Computed values

HSE06 hybrid DFT predicts that the (101) surface of Ti5Te4 (I4/m) (6.9 Å film) has a density of states N(E) averaged over approximately E_F ± 0.2 eV of 0.530 states/eV per atom.